Calculated properties

Calculations on trigonal CaNbSbO₆ (space group P3̄1c) with DFT (r2SCAN) yield a field gradient Vzz (Ca) of -0.041 ×10²¹ V/m², a field gradient's asymmetry (Ca) of 0.00, a quadrupole coupling size (Ca) of 0.041 MHz, a highest NQR line (Ca) of 0.009 MHz, a field gradient Vzz (Nb) of 5.70 ×10²¹ V/m² and a field gradient's asymmetry (Nb) of 0.00.
With DFT (r2SCAN), we obtain for cubic Zr₃Ga intermetallic (space group Pm3̄n) a mean Bader charge (Zr) of 0.54 e and a mean Bader charge (Ga) of -1.62 e.
Calculations on tetragonal SrAu₂Zn₉ intermetallic (space group I4₁/amd) with DFT (r2SCAN) yield a unscreened plasma energy of free electrons of 4.04 eV, a least unscreened plasma energy over polarisations of 3.24 eV, a lowest plasmon of 11.09 eV, a plasmonic quality −ε1/ε2 at 633 nm of 0.50, a sunlight absorbed by an opaque piece of 30 % and a daylight through a 10 nm film of 17 %.
Calculations on monoclinic AuU(PO₄)₂ (space group C2/m) with hybrid DFT (HSE06) yield a theoretical least direct gap of 2.53 eV.
Calculations on YCuGa2 (space group Cmmm) with DFT (r2SCAN) yield an elastic constant (C44) of 60.1 GPa, an elastic constant (C55) of 53.1 GPa and an elastic constant (C66) of 68.2 GPa.
Calculations on rhombohedral K₃SbSe₃S (space group R3c) with r2SCAN+rVV10 yield a nearest neighbours (Sb–S) of 2.35 Å, a nearest neighbours (Sb–Se) of 2.50 Å and a nearest neighbours (K–S) of 3.12 Å.
Calculations on rhombohedral Rb₂BeGeCl₆ (space group R3m) with r2SCAN+rVV10 yield a field gradient Vzz (Be) of 0.98 ×10²¹ V/m², a field gradient's asymmetry (Be) of 0.00, a quadrupole coupling size (Be) of 1.25 MHz, a highest NQR line (Be) of 0.625 MHz, a field gradient Vzz (Ge) of -7.87 ×10²¹ V/m² and a field gradient's asymmetry (Ge) of 0.00.
With DFT (r2SCAN), we obtain for Ag2RuF6 (space group P42/mnm) an electron mass (in the ab plane) of 11 m_e.